{"compound": "C5BCl2MnO5", "space_group": "Fdd2, No. 43", "method": "rVV10", "computed minimum direct band gap [eV]": 3.485}
{"compound": "Rh4Fe", "space_group": "R-3m, No. 166", "method": "PET-OMat-S (machine-learned potential)", "Hill shear modulus [GPa]": 119.8, "E_Hill [GPa]": 292.3, "C11 [GPa]": 356.6, "C12 [GPa]": 84.58, "C13 [GPa]": 75.29, "C33 [GPa]": 382.8}
{"compound": "In3Al2P3As2", "space_group": "Cm, No. 8", "method": "DFT-r2SCAN", "calculated density [g/cc]": 4.356, "mean distance to the closest neighbouring atom [Å]": 2.441, "a-axis lattice constant [Å]": 13.61, "unit-cell parameter b [Å]": 4.102, "c [Å]": 10.07, "interaxial angle β in the conventional cell [°]": 119.6}
{"compound": "VCo5Ga6", "space_group": "Immm, No. 71", "method": "DFT-r2SCAN", "calculated density [g/cc]": 8.726, "mean distance to the closest neighbouring atom [Å]": 2.472, "a-axis lattice constant [Å]": 4.073, "unit-cell parameter b [Å]": 5.845, "c [Å]": 12.21, "average of the 8 shortest interatomic distances from the V site [Å]": 2.570}
{"compound": "Li2ThBi2", "space_group": "P-3m1", "method": "SevenNet-0 (machine-learned potential)", "mean atomic volume [Å^3/atom]": 28.9}
{"compound": "post-perovskite magnesium metagermanate", "space_group": "Cmcm, No. 63", "system": "+1% biaxial strain in the (100) plane", "method": "DFT-PBEsol", "median optical transition energy [eV]": 9.989, "E_strain [meV atom⁻¹]": 2.338, "half-trace of the in-plane stress tensor (compression negative) [GPa]": 4.319}
{"compound": "Tl2GeSe3", "space_group": "P-1", "system": "+0.75% biaxial strain in the (001) plane", "method": "DFT-r2SCAN", "m_h* (harmonic average over directions) [m_0]": 0.699, "E_strain [meV atom⁻¹]": 0.170, "half-trace of the in-plane stress tensor (compression negative) [GPa]": 0.188}
{"compound": "ZrCr2Ge2", "space_group": "I4/mmm, No. 139", "system": "at 7.5 GPa", "method": "optB86b-vdW", "magnetization M [μ_B/atom]": 0.00}
{"compound": "FeCo2Ir2ZnGa2", "space_group": "P4mm", "method": "DFT-r2SCAN", "a-axis lattice constant [Å]": 4.163, "c [Å]": 5.820, "calculated density [g/cc]": 12.56, "mean distance to the closest neighbouring atom [Å]": 2.497}
{"compound": "VWMoMn", "space_group": "P4_2/mmc, No. 131", "system": "+0.5% uniaxial strain along [001]", "method": "MACE-MPA-0 (machine-learned potential)", "mean atomic volume [Å^3/atom]": 14.4}
{"compound": "Cu3InSn3Bi", "space_group": "Pmm2, No. 25", "system": "at 4.5 GPa", "method": "DFT-r2SCAN", "longest Cu bond length in the first coordination shell [Å]": 2.808, "volume change [%]": -6.992}
{"compound": "Ta6Mo", "space_group": "I4/mmm", "system": "-1.5% biaxial strain in the (110) plane", "method": "PET-OMat-S (machine-learned potential)", "E_strain [meV atom⁻¹]": 5.174, "half-trace of the in-plane stress tensor (compression negative) [GPa]": -3.123}
{"compound": "C6H4F4Br2As2", "space_group": "P-1, No. 2", "method": "rVV10", "lowest q = 0 optical phonon frequency ν_opt (minus sign if imaginary) [1/cm]": 28.43}
{"compound": "Rh3IrAl4", "space_group": "P4/mmm, No. 123", "system": "at 5 GPa", "method": "vdW-DF-C09", "mean atomic volume [Å^3/atom]": 13.1}
{"compound": "AlGa3N4", "space_group": "Amm2, No. 38", "method": "TASK", "m_h* (harmonic average over directions) [m_0]": 0.752}
{"compound": "Al3NbMo4", "space_group": "P4/mmm, No. 123", "system": "-0.5% biaxial strain in the (100) plane", "method": "PET-OMat-S (machine-learned potential)", "E_strain [meV atom⁻¹]": 0.998, "half-trace of the in-plane stress tensor (compression negative) [GPa]": -1.982}
{"compound": "AlGa3PAs2Sb", "space_group": "P1, No. 1", "method": "DFT (LDA)", "remark": "doubtful: it includes the strain energy of another functional's geometry", "E_form [eV/atom]": -0.29}
{"compound": "KAgO2", "space_group": "Pmmm, No. 47", "system": "-1% biaxial strain in the (001) plane", "method": "DFT-PBEsol", "computed minimum direct band gap [eV]": 1.170}
{"compound": "MgCd2Zn4Te7", "space_group": "R3m, No. 160", "system": "at 2 GPa", "method": "DFT-HSE06", "computed minimum direct band gap [eV]": 1.919}
{"compound": "Co2LiSi", "space_group": "Fm-3m", "method": "DFT (LDA)", "incompressibility [GPa]": 207}
{"compound": "C16H11BrO", "space_group": "P2_1/c, No. 14", "system": "at 3 GPa", "method": "r²SCAN+D3(BJ)", "remark": "doubtful: the cell isn't fully relaxed", "m_h* (harmonic average over directions) [m_0]": 2.694}
{"compound": "Ba3ZrTi2O9", "space_group": "Amm2", "system": "+0.5% biaxial strain in the (001) plane", "method": "evGW0@r²SCAN", "computed band gap E_g [eV]": 3.81}
{"compound": "Hg6S2SeTe3", "space_group": "C2/m, No. 12", "system": "on the lattice of Pb6S2SeTe3", "method": "DFT-PBEsol", "N(E) within ~0.4 eV of E_F [states/eV per atom]": 0.564}
{"compound": "FeSbO4", "space_group": "I41md", "method": "HSE03", "magnetization M [μ_B/atom]": 0.00}